DFT results

| Formula | Space group | Theory | Computed bandgap [eV] |
|---|---|---|---|
| As5GaIn5N | No. 8 | AM05 | 0.00 |